Computed values

Q: What does r2SCAN + one-dimensional multiphonon theory with HSE06 coupling give for Ga on Al's site next to a vacancy of N in wurtzite AlN (P63mc) (net spin 1 μB at charge +2 and 0 μB at charge +1) (remark: other routes probably dominate; such values missed their lab check badly, and real capture can be far faster)?
A: The direct MPE hole capture cross section at 300 K (initial charge +1) is 3.5e-22 cm².

Q: What does HSE06 + one-dimensional multiphonon theory give for a pair made of a substitutional C impurity and interstitial Na (C_Si–Naᵢ) in c-elemental silicon (spin magnetic moments of 0 and 1 μB in charge states +1 and 0, respectively) (remark: one charge is never the lowest (negative U); the pair isn't bound at some charges; one vibration describes it poorly; from an extrapolated curve; other routes probably dominate; such values missed their lab check badly, and real capture can be far faster)?
A: The electron capture cross-section σ_n at 300 K via direct multiphonon emission, defect charge q = +1 before capture is 7.3e-19 cm², the electron capture cross-section σ_n at 150 K via direct multiphonon emission, defect charge q = +1 before capture is 6e-24 cm², the electron capture cross-section σ_n at 450 K via direct multiphonon emission, defect charge q = +1 before capture is 3.1e-17 cm², the electron trapping coefficient at 300 K via direct multiphonon emission, trap charge state +1 prior to capture is 1.5e-11 cm³/s and the local Arrhenius activation energy of the electron-capture cross-section σ_n at about 300 K, trap charge +1 before capture is 0.30 eV.

Task: estimate the DD-r2SCAN + one-dimensional multiphonon theory with HSE06 coupling result for a pair made of a Ca atom occupying a Ga lattice site and a Cd atom occupying a Ga lattice site (Ca_Ga–Cd_Ga) in wurtzite gallium mononitride (P6₃mc, No. 186) (spin magnetic moments of 0 and 1 μB in charge states 0 and -1, respectively) (remark: the spin is unsure; may be a broken-symmetry spin state; from an extrapolated curve; near or past the s-wave limit, so it only shows fast capture; such values missed their lab check badly, and real capture can be far faster).
Answer: direct MPE hole capture cross section at 300 K (initial charge -1) 3.8e-13 cm²

Task: estimate the r2SCAN + one-dimensional multiphonon theory with HSE06 coupling result for a pair made of a P atom occupying a C lattice site and interstitial C (P_C–Cᵢ) in 4H-carborundum (hexagonal C site, spin moment 1 μB in charge state 0 and 0 μB in charge state -1) (remark: such values missed their lab check badly, and real capture can be far faster).
Answer: electron capture cross-section σ_n at 300 K via direct multiphonon emission, defect charge q = 0 before capture 1.4e-15 cm²

Q: What does DD-r2SCAN + one-dimensional multiphonon theory with HSE06 coupling give for a Bi atom occupying an In lattice site (Bi_In) in cubic indium monophosphide (F4̄3m, No. 216) (spin magnetic moments of 0 and 1 μB in charge states +2 and +1, respectively) (remark: from an extrapolated curve; other routes probably dominate; such values missed their lab check badly, and real capture can be far faster)?
A: The electron capture cross-section σ_n at 300 K via direct multiphonon emission, defect charge q = +2 before capture is 2.8e-24 cm².

Q: What does HSE06 + one-dimensional multiphonon theory give for a N atom occupying an O lattice site (N_O) in anatase titanium(IV) oxide (spin-polarized, total moment 1 μB at charge state +6 and 0 μB at charge state +5, not the lowest-energy structure but a metastable one at charge state +5) (remark: it has rearranged away from the named sites; one charge is never the lowest (negative U); an unsure charge correction; from an extrapolated curve; other routes probably dominate; such values missed their lab check badly, and real capture can be far faster)?
A: The electron capture cross-section σ_n at 300 K via direct multiphonon emission, defect charge q = +6 before capture is 4.6e-15 cm², the electron capture cross-section σ_n at 150 K via direct multiphonon emission, defect charge q = +6 before capture is 1e-14 cm², the electron capture cross-section σ_n at 450 K via direct multiphonon emission, defect charge q = +6 before capture is 2.7e-15 cm², the electron trapping coefficient at 300 K via direct multiphonon emission, trap charge state +6 prior to capture is 5.7e-08 cm³/s and the local Arrhenius activation energy of the electron-capture cross-section σ_n at about 300 K, trap charge +6 before capture is -0.03 eV.

Q: What does r2SCAN + one-dimensional multiphonon theory with HSE06 coupling give for C on Si's site next to C on Si's site in β-Si3N4 (P63/m) (net spin 1 μB at charge +1 and 0 μB at charge 0, in a metastable form at charge +1) (remark: the pair isn't bound at some charges; from an extrapolated curve; such values missed their lab check badly, and real capture can be far faster)?
A: The direct MPE hole capture cross section at 300 K (initial charge 0) is 1.8e-15 cm².

Q: What does DD-r2SCAN + one-dimensional multiphonon theory with HSE06 coupling give for Zn on Ti's site in tetragonal SrTiO3 (I4/mcm) (net spin 1 μB at charge -1 and 0 μB at charge -2) (remark: one charge is never the lowest (negative U); depends on the cell's size; may include a distortion of the host itself; such values missed their lab check badly, and real capture can be far faster)?
A: The electron capture cross-section σ_n at 300 K via direct multiphonon emission, defect charge q = -1 before capture is 4.2e-23 cm².

Task: estimate the r2SCAN + one-dimensional multiphonon theory with HSE06 coupling result for a pair made of a Ba atom occupying a Hf lattice site and a F atom occupying an O lattice site (Ba_Hf–F_O) in baddeleyite-type hafnium(IV) oxide (on O bonded to 3 Hf at 2.08 Å on average, magnetization 1 μB per cell at charge +2 and 0 μB per cell at charge +1) (remark: one charge would lose its carrier to a band; the host also self-traps holes; from an extrapolated curve; such values missed their lab check badly, and real capture can be far faster).
Answer: direct MPE hole capture cross section at 300 K (initial charge +1) 1e-21 cm²

Q: What does DD-r2SCAN + one-dimensional multiphonon theory with HSE06 coupling give for a F atom occupying an O lattice site (F_O) in ordered Hf₀.₅Zr₀.₅O₂ (Pc, No. 7) (at an O site coordinated by 1 Hf and 2 Zr (mean distance 2.11 Å), magnetic moment 0 μB in charge state +1 and 1 μB in charge state 0, metastable configuration in charge state +1) (remark: the carrier changes its orbital on the way; from an extrapolated curve; near or past the s-wave limit, so it only shows fast capture; such values missed their lab check badly, and real capture can be far faster)?
A: The electron capture cross-section σ_n at 300 K via direct multiphonon emission, defect charge q = +1 before capture is 2.5e-13 cm².

Task: estimate the HISS + one-dimensional multiphonon theory with HSE06 coupling result for the O vacancy (V_O) in rutile germanium(IV) oxide (spin magnetic moments of 0 and 1 μB in charge states +2 and +1, respectively) (remark: one charge is never the lowest (negative U); from an extrapolated curve; near or past the s-wave limit, so it only shows fast capture; such values missed their lab check badly, and real capture can be far faster).
Answer: electron capture cross-section σ_n at 300 K via direct multiphonon emission, defect charge q = +2 before capture 7.1e-12 cm²

Q: What does r2SCAN + one-dimensional multiphonon theory with HSE06 coupling give for Mn on Y's site in cubic Y2O3 (Ia-3) (on the Y site with 6 O neighbours at a mean 2.28 Å, net spin 3 μB at charge +1 and 4 μB at charge 0) (remark: from an extrapolated curve; other routes probably dominate; depends on where the coupling is taken; such values missed their lab check badly, and real capture can be far faster)?
A: The electron capture cross-section σ_n at 300 K via direct multiphonon emission, defect charge q = +1 before capture is 4.4e-17 cm².

Q: What does HISS + one-dimensional multiphonon theory with HSE06 coupling give for a pair made of a F atom occupying an O lattice site and interstitial H (F_O–Hᵢ) in α-quartz silicon(IV) oxide (P3₂21, No. 154) (spin magnetic moments of 1 and 0 μB in charge states +1 and 0, respectively) (remark: one charge is never the lowest (negative U); one vibration describes it poorly; other routes probably dominate; such values missed their lab check badly, and real capture can be far faster)?
A: The electron capture cross-section σ_n at 300 K via direct multiphonon emission, defect charge q = +1 before capture is 1.9e-23 cm².

Q: What does HSE06 + one-dimensional multiphonon theory give for C on O's site next to a vacancy of O in β-Ga2O3 (C2/m) (on the O site with 4 Ga neighbours at a mean 2.01 Å and the O site with 3 Ga neighbours at a mean 1.87 Å, net spin 0 μB at charge +2 and 1 μB at charge +1, in a metastable form at charge +1) (remark: one charge is never the lowest (negative U); one vibration describes it poorly; from an extrapolated curve; other routes probably dominate; such values missed their lab check badly, and real capture can be far faster)?
A: The electron capture cross-section σ_n at 300 K via direct multiphonon emission, defect charge q = +2 before capture is 1.5e-17 cm², the electron capture cross-section σ_n at 150 K via direct multiphonon emission, defect charge q = +2 before capture is 1.8e-22 cm², the electron capture cross-section σ_n at 450 K via direct multiphonon emission, defect charge q = +2 before capture is 7.5e-16 cm², the electron trapping coefficient at 300 K via direct multiphonon emission, trap charge state +2 prior to capture is 3.4e-10 cm³/s and the local Arrhenius activation energy of the electron-capture cross-section σ_n at about 300 K, trap charge +2 before capture is 0.30 eV.